The Al–Cl complex (Al_Si–Cl_C) in 4H-SiC (P63mc, #186) (4H polytype, charge +2, on the Si site with 4 C at 1.88 to 1.89 Å and the C site with 4 Si at 1.89 Å, atom: Cl with 3 Si at 2.27 Å and 1 Al at 2.38 Å, part of the defect) was studied in HSE06 ΔSCF on r2SCAN geometries (remark: such values missed their lab check, which had only other elements), where its Cl 2p BE shift referenced to the chlorine-on-carbon defect with charge +3 equals -0.39 eV.